DFT results

At the r2SCAN+rVV10 level, a neutral Ba vacancy in Ba2LaNbO6 (P21/c) (40-atom cell, from the pure elements) (remark: doubtful: it includes the strain energy of another functional's geometry) shows a defect formation enthalpy ΔH$_f$ of 8.84 eV. According to r2SCAN+rVV10, a neutral N vacancy (site 4 of 4) in Al$_3$N$_2$P (Cm, monoclinic) (36-atom cell, from the pure elements) (remark: doubtful: it includes the strain energy of another functional's geometry) has a defect formation enthalpy ΔH$_f$ of 4.66 eV.